Simulation summary

1. C9H16N2O7S (space group P2_1, No. 4): r²SCAN+rVV10 formation energy from the elements -0.48 eV atom⁻¹
2. Zr2Co (space group Immm): DFT-r2SCAN EFG Vzz (Co) 6.22 ×10²¹ V/m², EFG asymmetry parameter η at the Co site 0.89, size of the Co NMR quadrupolar coupling CQ 63.1 MHz, highest Co NQR frequency 12.4 MHz
3. C15H15ClN2O3 (space group P-1, No. 2): r²SCAN+rVV10 formation energy from the elements -0.24 eV atom⁻¹
4. KRhSnO4 (space group Imma, No. 74): r²SCAN + spin-orbit coupling spin-orbit-induced spin splitting in the valence band 0.00 meV, α (VB spin splitting) 0.00 eV Å, energy separation of the spin-split conduction bands 0.00 meV, CB spin-splitting coefficient α 0.00 eV Å
5. Ni3Pt4Zn2 (space group C2/m, No. 12): DFT-r2SCAN EFG Vzz (Zn) -1.89 ×10²¹ V/m², EFG asymmetry parameter η at the Zn site 0.89, size of the Zn NMR quadrupolar coupling CQ 5.58 MHz, highest Zn NQR frequency 1.50 MHz
6. Bi2S6O21 (space group P-1, No. 2): r²SCAN + spin-orbit coupling spin-orbit-induced spin splitting in the valence band 0.00 meV, α (VB spin splitting) 0.00 eV Å, energy separation of the spin-split conduction bands 0.00 meV, CB spin-splitting coefficient α 0.00 eV Å
7. CoMnCr2Se6 (space group R3): DFT-r2SCAN plasma frequency 1.49 eV, square root of the mean-square Fermi velocity 2.22 ×10⁵ m/s, figure of merit ρ0λ 53.1 ×10⁻¹⁶ Ω m², lowest plasma frequency ωp 1.34 eV, largest principal plasma frequency 1.75 eV, product of resistivity and electron mean free path along the most favourable axis 40.9 ×10⁻¹⁶ Ω m²
8. RbLiCoCl4 (space group P21/m): r²SCAN+U+rVV10 average Bader charge of Rb 0.88 e, average Bader charge of Li 0.91 e, average Bader charge of Co 1.21 e, average Bader charge of Cl -0.75 e
9. GdHICl (space group P-3m1, No. 164): r²SCAN+rVV10 shifted to the HSE06 gap long-wavelength refractive index 2.10, electronic dielectric constant 4.43, refractive index n (λ = 589 nm) 2.16, long-wavelength Δn 0.058, birefringence Δn at 589 nm 0.067, Vd 26
10. YMnFeO5 (space group Pbam): r²SCAN+U volume per atom 11.1 A^3/atom
11. Ba2In4GaAl3 (space group P-4m2): DFT-r2SCAN B0 46 GPa
12. Ni4B3 (space group C2/c, No. 15): DFT-r2SCAN shortest B–B distance 1.87 Å, Ni–B nearest-neighbor distance 2.04 Å
13. LaYRu2Si4 (space group Pm, No. 6): DFT-r2SCAN plasma frequency 3.49 eV, square root of the mean-square Fermi velocity 4.53 ×10⁵ m/s, figure of merit ρ0λ 20.8 ×10⁻¹⁶ Ω m², lowest plasma frequency ωp 2.79 eV, largest principal plasma frequency 3.89 eV, product of resistivity and electron mean free path along the most favourable axis 16.5 ×10⁻¹⁶ Ω m²
14. GdHfN2 (space group R-3m, No. 166): DFT-r2SCAN average Bader volume of Gd 14.9 Å³, average Bader volume of Hf 11.2 Å³, average Bader volume of N 13.3 Å³
15. Sc3Zr2Ag3 (space group Immm, No. 71): DFT-r2SCAN N(EF) 0.96 per eV per atom
16. Y3IrCu3 (space group C2/m, No. 12): DFT-r2SCAN Fermi-level density of states g(EF) in the presence of SOC 0.60 per eV per atom, spin-orbit-corrected cohesive energy E_coh 4.71 eV atom⁻¹
17. Sb2O2(SO4) (space group P2_12_12, No. 18): r²SCAN + spin-orbit coupling spin-orbit-induced spin splitting in the valence band 19 meV, energy separation of the spin-split conduction bands 130 meV
18. CrNi6Au (space group P4/mmm, No. 123): DFT-r2SCAN Cr–Ni nearest-neighbor distance 2.48 Å, shortest Ni–Ni distance 2.48 Å, Ni–Au nearest-neighbor distance 2.54 Å
19. Ca2Pt4CuP3 (space group P-4m2, No. 115): DFT-r2SCAN ε2 at 0.5 eV excluding the intraband (Drude) term 38, ε2 at 0.75 eV excluding the intraband (Drude) term 19, ε2 at 1 eV excluding the intraband (Drude) term 17, ε2 at 1.25 eV excluding the intraband (Drude) term 20, ε2 at 1.5 eV excluding the intraband (Drude) term 18, ε2 at 2 eV excluding the intraband (Drude) term 14
20. VRe2Se4 (space group P1, No. 1): DFT-r2SCAN Fermi-level density of states g(EF) in the presence of SOC 0.06 per eV per atom
21. Ti2CuBi3 (space group P-4m2): DFT-r2SCAN average Bader charge of Ti 1.22 e, average Bader charge of Cu -0.31 e, average Bader charge of Bi -0.71 e
22. cubic CdMn7O12: r²SCAN+U net magnetic moment μ 1.35 μB per atom
23. MnN (space group F-43m, No. 216): DFT-r2SCAN second-order elastic constant C11 193 GPa, second-order elastic constant C12 139 GPa, second-order elastic constant C44 48.8 GPa
24. Nb4GeC3 (space group P6_3/mmc, No. 194): DFT-r2SCAN EFG Vzz (Ge) -17.2 ×10²¹ V/m², EFG asymmetry parameter η at the Ge site 0.00, size of the Ge NMR quadrupolar coupling CQ 81.4 MHz, highest Ge NQR frequency 13.6 MHz